bilayer of MoSiGeN4 (N-Si-N-Mo-N-Ge-N from the bottom) sliding from AbBcBbA BaAcAaB to AbBcBbA CbBaBbC stacking, bottom-up stacking notation, uppercase anions
functional: r2SCAN+rVV10
remark: not checked against measurements
size of the electrostatic potential jump across an isolated MoSiGeN4 layer strained to this lattice: 0.527 V
change in the electrostatic potential jump, upper minus lower vacuum: 86.3 mV
switchable 2D polarization (half the absolute change in out-of-plane dipole moment per unit area): 0.382 pC/m
interlayer binding energy (in AbBcBbA BaAcAaB stacking): 29.58 meV/Å²
sliding barrier (out of AbBcBbA BaAcAaB stacking): 44.70 meV per unit cell
sliding barrier per area (out of AbBcBbA BaAcAaB stacking): 5.963 meV/Å²